First-principles data

- WAs2Te2 (space group P3m1, no. 156): r2SCAN+rVV10 bulk modulus B_0 33 GPa
- YBi3Te6 (space group R-3m, no. 166), temperature: 900, bands: hse06, carriers: holes, doping: 19: AMSET without the carriers' screening of phonons (r2SCAN's bands fitted to HSE06's, with spin-orbit coupling) S (AMSET, p = 10¹⁹ cm⁻³, T = 900 K) 112 μV/K, (S²σ)_max for hole doping (AMSET, T = 900 K) 5.3 μW/(cm K²), p-type PF_max (AMSET, best axis, 900 K) 5.6 μW/(cm K²), p-type power factor anisotropy at 900 K (AMSET, best-axis peak over worst-axis value at the same doping) 1.2, maximum p-type thermoelectric figure of merit at 900 K (assumed κ_L) 0.36
- AlMoO3 (space group R3c, no. 161), temperature: 300, mass of: Al, mass: 96.0: Boltzmann equation in r2SCAN+U, with Al's mass set to 96 (remark: without scattering by spins) b-axis κ_L at 300 K (r2SCAN+U, phonon BTE, one element's mass altered) 11.25 W m-1 K-1, c-axis lattice thermal conductivity at 300 K from the Boltzmann transport equation in r2SCAN+U with the atomic mass of one element modified 12.91 W m-1 K-1
- Y2Os3In (space group R-3m, no. 166), gap: HSE06, wavelength: 365, period: 100, width: 30, height: 150: r2SCAN, with independent particles n_film(365 nm) 2.73, extinction coefficient k of the film at 365 nm 2.64
- Mg4VO5 (space group I4/m), (001) surface: r2SCAN+U E_vac − E_VBM 2.42 eV
- La3YSi8 (space group P-4m2): r2SCAN ρ 4.76 g/cc, decomposition energy (negative if stable) 26 meV/atom, cohesive energy 5.10 eV atom⁻¹, total DOS at the Fermi energy 0.45 per eV per atom
- GeNb2O6 (space group Cc, no. 9): r2SCANh V/N 12.6 Å³/atom
- NaScSi (space group P4/nmm, no. 129): HSE06 calculated minimum vertical gap between the valence and conduction bands 1.01 eV
- Ba2HgTeO6 (space group Fm-3m, no. 225): r2SCAN ρ 7.65 g/cc, cohesive energy 4.30 eV atom⁻¹
- InPb2Bi (space group I4/mmm): r2SCAN V/N 30.6 Å³/atom
- Ru2ZrSi (space group Fm-3m, no. 225), temperature: 900, carriers: holes, doping: 19: AMSET, without screening, in r2SCAN with spin-orbit coupling S (AMSET, p = 10¹⁹ cm⁻³, T = 900 K) 318 μV/K
- CdO2 (space group P42/mnm): r2SCAN optical dielectric constant entering the Fröhlich polaron model 4.16
- Li2Ca8O9 (space group R-3m): an optimally tuned hybrid calculated energy gap 6.56 eV
- Zn2HfMo4N8 (space group P2/m, no. 10): r2SCAN bulk modulus B_0 270 GPa
- TaAs (space group P-6m2), wavelength: 1240, thickness: 10: r2SCAN+rVV10, from the optical spectrum intraband plasma frequency 1.92 eV
- InSn5Te4 (space group I4/mmm, no. 139): r2SCAN V/N 31.2 Å³/atom
- SrCa3Sn4O12 (space group Pm, no. 6): HSE06 calculated minimum vertical gap between the valence and conduction bands 4.10 eV
- VMo4GeB2 (space group I4/mcm), (001) surface: r2SCAN work function φ 4.50 eV
- BaGeSe2 (space group Cc, no. 9): HSE06 calculated energy gap 2.32 eV
- Au3InO6 (space group C2/m, no. 12), temperature: 900, bands: hse06, carriers: electrons, doping: 19: phonons at Γ and the response to a field (r2SCAN) static relative permittivity supplied to AMSET 10.8, effective polar optical phonon energy 31 meV
- LiScS2 (space group P6_3mc, no. 186), temperature: 300, grain: 20: Boltzmann equation in r2SCAN+rVV10 Tr(κ_L)/3 at 300 K from DFT (r2SCAN) and the Boltzmann transport equation 11.54 W m-1 K-1, lowest principal lattice thermal conductivity at 300 K from the phonon Boltzmann equation with r2SCAN force constants 5.70 W m-1 K-1, ratio of κ_L in the most conductive direction to that in the least conductive at 300 K (Boltzmann transport, r²SCAN) 2.54, average relative linewidth ⟨Γ/ω⟩ at 300 K from the r2SCAN phonon Boltzmann equation 1.40 %, ratio of coherence conductivity κ_c to total lattice thermal conductivity κ_L at 300 K (BTE with the r2SCAN functional) 1.17 %, average lattice thermal conductivity at 300 K for a grain size of 20 nm (r2SCAN+rVV10) 4.5 W m-1 K-1
- spinel ZnFe2O4 (space group Fd-3m, no. 227), temperature: 300: r2SCAN+U (remark: without scattering by spins) maximum directional κ_L at 300 K from the r2SCAN+U phonon Boltzmann transport equation 19.85 W m-1 K-1, r2SCAN+U BTE mean phonon thermal conductivity at 300 K neglecting phonon-isotope scattering 20.07 W m-1 K-1, lattice thermal conductivity along the a axis at 300 K from the Boltzmann transport equation with r2SCAN+U 19.85 W m-1 K-1, r2SCAN+U phonon thermal conductivity in the b direction at 300 K from the Boltzmann transport equation 19.85 W m-1 K-1, r²SCAN+U Boltzmann transport lattice thermal conductivity κ_lat along [001] at 300 K 19.85 W m-1 K-1; vs experiment: thermal conductivity = 0.0406 W/(cm K) (ceramic, 293 K, sintered at 1300 C), thermal conductivity = 0.04 W/(cm K), or 4 W/(m K) (ceramic, 300 K, sintered at 1300 C, longitudinal heat flow)
- C-type Y2O3: r2SCAN mean linear thermal expansion coefficient at 300 K within the full quasi-harmonic approximation (r2SCAN) 6.7 ppm/°C, fraction of the positive contribution to thermal expansion canceled by modes with negative Grüneisen parameters at 300 K (r2SCAN) 2 %; vs experiment: linear thermal expansion coefficient = 6.6 10⁻⁶/K (cubic, ceramic)
- ScTe2 (space group P-3m1): r2SCAN+rVV10 magnetic moment per atom 0.00 μB per atom